Calculated properties

With r2SCAN meta-GGA, we obtain for a Cd-on-Ag substitution in AgZr4 in I4/mmm (on 1 of 5 sublattice sites) a density of electronic states g(E) within roughly 0.4 eV on either side of the Fermi level of 0.962 states/eV per atom.